Calculated properties

With r2SCAN+rVV10, we obtain for Ag_1 on Mo(211) (remark: the slab's magnetism may be an artefact) a distance to the nearest Mo atom (at the easiest hop's saddle) of 2.76 Å, a height above the clean surface's outermost atom (at the easiest hop's saddle) of 1.56 Å, a Bader charge (at the easiest hop's saddle) of -0.29 e and a magnitude of its Hirshfeld spin moment (at the easiest hop's saddle) of 0.01 μB.

With r2SCAN with semicore states, we obtain for an O atom (bonded to 2 In and 2 Zn at 1.96 to 2.23 Å) in amorphous In-Zn-O with In:Zn = 1:1 (defect-free, quenched sample 6) (remark: such values missed their lab check; a learned potential made the glass; the sign means little, as η is near 1) a quadrupole coupling C_Q of ¹⁷O of 1.71 MHz.

Calculations on the reaction AlH2(acac)* → AlH2* + acac* on Al/Cu-terminated η2-CuAl(001) (axes b < c < a) (acac: acetylacetonate) with optB88-vdW//rev-vdW-DF2 (remark: this method puts whole depositions too far uphill) yield a reaction energy (each species adsorbed separately) of 0.99 eV.

With hybrid DFT (HSE06), we obtain for Y on Zr's site next to interstitial H in HfZrO4 in Pc (polar orthorhombic phase, Hf and Zr in alternate (001) planes, charge +1, spin 1/2, about C1 symmetry, nucleus: O with 2 Hf at 2.06 to 2.33 Å, 1 Zr at 2.20 Å and 1 O at 2.34 Å, 2.34 Å from the atom with the most spin) (remark: a lower, rearranged state exists) a net p spin on the atom (in its PAW sphere) of 0.286 electrons.

With r2SCAN-D4/SMD//B3LYP-D4, we obtain for the Si-Si bond of the silicon cluster model Si(OH)₃-Si(OH)₃ undergoing oxidation by H₂O₂ in aqueous solution (3 further explicit waters, etchant at 1 mol/L, multistep oxidation) (remark: this method missed its lab check) a Gibbs energy barrier at 25 °C (largest rise from the reactants or any minimum reached first) of 58.2 kJ/mol and a log10 of the Eyring rate per bond in s⁻¹ (25 °C, 1 mol/L of etchant) of 2.6.

With transition-state theory with Eckart tunneling on CCSD(T)//ωB97X-D3(BJ), we obtain for the gas-phase proton-transfer reaction WCl₂F₄ + HCl → WCl₃F₃ + HF (remark: the same calculation in ωB97M-V missed its lab check on rates; its basis overbinds saddles with such heavy atoms, so the barrier is probably too low) a log10 of the rate constant in cm³ molecule⁻¹ s⁻¹ (100 °C, high-pressure limit) of -28.0, a log10 of the rate constant in cm³ molecule⁻¹ s⁻¹ (200 °C, high-pressure limit) of -24.9, a log10 of the rate constant in cm³ molecule⁻¹ s⁻¹ (300 °C, high-pressure limit) of -22.8 and a log10 of the rate constant in cm³ molecule⁻¹ s⁻¹ (400 °C, high-pressure limit) of -21.3.

With LAK on r2SCAN geometries, we obtain for an O atom (bonded to 3 Zn at 1.83 to 1.89 Å) in amorphous Ga-Zn-O with Ga:Zn = 2:1 (defect-free, quenched sample 6) (remark: such values missed their lab check; a learned potential made the glass) a quadrupole coupling C_Q of ¹⁷O of 3.58 MHz.

Calculations on the reaction N2O* → N2* + O* on Ir(111) precovered with 9.7 O per nm² (1.03 nm² cell) with rev-vdW-DF2 (remark: the layer rearranges into a higher form than its reference, and a lower one may exist; the search may have missed a lower arrangement of the layer) yield a N-O distance in the transition state (breaking bond) of 1.56 Å, a magnitude of the transition state's imaginary frequency (rigid slab) of 494 cm-1, a net Bader charge on the adsorbate in the transition state of -0.65 e and a zero-point correction to the forward barrier of -0.06 eV.

With PBEsol on HSE06 geometries, we obtain for the hydrogen interstitial next to zirconium at the hafnium position in baddeleyite-type HfO₂ (charge 0, spin 1/2, about C1 symmetry, nucleus: Zr with 7 O at 2.14 to 2.25 Å and 1 H at 2.34 Å, part of the defect and with the most spin) (remark: this charge is never the stable one) a net spin on the atom (in its Voronoi cell) of 0.367 electrons.

With rev-vdW-DF2, we obtain for adsorbed CH₃OH → adsorbed CH₂OH + adsorbed H on Ru(10-15) bearing 2.4 Me-amd ligands per nm² (1.69 nm² cell, Me-amd: N,N'-dimethylacetamidinate) (remark: this method missed its lab check on clean surfaces' barriers; any barrier to entering the layer is left out) an energy of the transition state relative to the gas-phase reactant of -0.08 eV.

With r2SCAN with HSE06 band edges, we obtain for bismuth at the aluminum position in ordered In₀.₂₅Al₀.₇₅P in P-43m, #215 (an ordered alloy) a zero phonon line (electron capture at charge +1) of 1.24 eV, a relaxation energy (electron capture at charge +1) of 0.18 eV, a mean phonon energy (electron capture at charge +1) of 42 meV, a lower bound on the Huang Rhys factor (electron capture at charge +1) of 4.3, a classical barrier to nonradiative capture (electron capture at charge +1) of 1.52 eV and an emission width at 300 K (electron capture at charge +1) of 0.25 eV.

Calculations on a shorted capacitor of wurtzite Al0.67Sc0.33N (0001) on Pt(111) and under Nb-ended NbN(111) (8 cation planes thick, ordered alloy with zigzag chains of the rarer cation, fcc Pt and rock-salt NbN strained to fit the film, abrupt single-domain model, polarized toward the top interface) with PBEsol on r2SCAN+rVV10 geometries (remark: not checked against measurements; the top electrode is strained by up to 5.0%; a band edge is near the Fermi level in r2SCAN+rVV10, so carriers may spill into the film) yield an out-of-plane electric field in the film (negative if it opposes the polarization) of -7.2 MV/cm.